Computed values

tetragonal HfTiO4 in I41md by SevenNet-0 (machine-learned potential) → atomic volume 11.7 Å³ per atom
monoclinic Ba4Zn2BiSb3 in Cm by vdW-DF-cx (remark: doubtful: it includes the strain energy of another functional's geometry) → mixing energy relative to Ba2ZnBi2 and Ba2ZnSb2 in the Cmc21 structure -0.312 meV atom⁻¹
alpha-UO3 in P-3m1, Cl substitutional on O (2-fold site), 1 out of 27 by LDA+U+SOC (remark: doubtful) → total magnetization of the cell 0.463 μB, highest spin moment of any atom 0.470 μB, max. abs. orbital moment on a single atom 1.207 μB
MgCdSe2 in R-3m, (11-20) surface, 5.9 Å film by MACE-MPA-0 (machine-learned potential) → γ_surf 0.54 J m-2
RbIF in I4/mmm by DFT-LDA (remark: doubtful: it includes the strain energy of another functional's geometry) → formation energy per atom -2.05 eV per atom
cubic Pt7Cu in Fm-3m, Ni substitutional on Cu, 1 out of 4 by PBEsol+SOC (remark: doubtful: the run may have ended in a false, metastable or unconverged electronic or spin state) → N(E) within ~0.4 eV of EF 1.277 states/eV per atom, total magnetization of the cell 0.003 μB, highest spin moment of any atom 0.001 μB
Nb2Cr3Si in P63/mmc, neutral Cr-on-Nb antisite, 36-atom cell, from the pure elements by HSE (remark: doubtful: it includes the strain energy of another functional's geometry) → E_f 2.82 eV
rhombohedral PtAu2Sn3 in R-3c, Ge substitutional on Sn, 1 out of 12 by SOGGA → N(E) within ~0.4 eV of EF 0.377 states/eV per atom
Ta6V7 in R-3m, (10-11) surface, 8.5 Å film by HSE → computed bandgap 0.00 eV
monoclinic SnGe11 in C2, Sb substitutional on Ge (site 4 of 6), 1 out of 22 by GFN1-xTB (tight binding) → computed gap between the highest occupied and lowest unoccupied levels 0.000 eV
orthorhombic MoWGe2Si2 in Amm2 by r²SCAN → formation energy per atom -0.16 eV per atom
tetragonal Y2Pt4Ge3Si in P-4m2, neutral Ge self-interstitial, supercell of 30 atoms by r2SCAN+D3(BJ)-ATM → N(E) within ~0.4 eV of EF 0.335 states/eV per atom
monoclinic Cu4Mg2TiSnS2Te6 in Cm by HSE → atomic volume 26.9 Å³ per atom
Mo2Ir3Rh3 in P-6m2, neutral N interstitial, 24-atom cell, from the pure elements by rev-vdW-DF2 (remark: doubtful: it includes the strain energy of another functional's geometry) → E_f 2.32 eV
tetragonal VPd5Au2(100) in I4/mmm, 9.8-Å-thick slab by SOGGA → magnetic moment 0.09 μB/atom
orthorhombic Ca6Ir6AlGa2 in Immm by HSE → computed bandgap 0.00 eV
TlCO2H, (001) slab, approx. thickness 9 Å, Se instead of the outermost O by MS0 → E_vac − E_VBM 5.81 eV
VIr8Ni2 in C2/m by vdW-DF2 → N(E) within ~0.4 eV of EF 1.008 states/eV per atom
AgAt in F-43m, neutral Ag vacancy, 32-atom cell, At-rich by DFT-LDA (remark: doubtful: it includes the strain energy of another functional's geometry) → E_f 0.32 eV
triclinic PdSi3P2 in P1, As substitutional on Si (site 6 of 6), 1 out of 18 by HSE (remark: doubtful: it includes the strain energy of another functional's geometry) → energy of substitution 1.18 eV
Ca5Ag in C2/m by GGA-PBEsol → Debye temperature derived from elastic moduli 199.9 K
monoclinic Sc3PdAg3O8 in C2/m, neutral vacant Sc site (site 1 of 2), 30-atom cell, chemical potentials of the pure elements by r²SCAN → E_f 12.75 eV
orthorhombic LiS in Fmmm by r²SCAN → directional harmonic mean hole mass ⟨1/mh*⟩⁻¹ 0.803 m_e
trigonal Pd2CuIn in P3m1 by SOGGA → N(E) within ~0.4 eV of EF 0.607 states/eV per atom
RuPdGaAl in F-43m by GGA-PBEsol → compression modulus 199 GPa
tetragonal La2Sb(100) in I4/mmm, 6.9-Å-thick slab by r²SCAN → work function Φ 2.74 eV
orthorhombic BaNb2O6 in Pbam, Pb substitutional on Nb, 25% Pb doping by HSE → highest spin moment of any atom 0.811 μB
trigonal HfRhP in P31m, neutral Hf on the Rh site, supercell of 27 atoms by HSE → N(E) within ~0.4 eV of EF 0.338 states/eV per atom
rhombohedral Fe4SiGe3 in R3 by GGA-PBEsol → atomic volume 11.8 Å³ per atom
B3 AlSb by HSE → computed widest gap in the density of states around EF 1.768 eV, computed gap between the highest occupied and lowest unoccupied levels 1.768 eV; vs experimental value: band gap 1.6 eV (zincblende, 0 K)
CuI, free-standing 2D crystal by HSE → computed widest gap in the density of states around EF 3.427 eV, computed gap between the highest occupied and lowest unoccupied levels 3.427 eV
hexagonal YRuP in P-62m, neutral H at an interstitial site, supercell of 27 atoms by sX-LDA → N(E) within ~0.4 eV of EF 0.252 states/eV per atom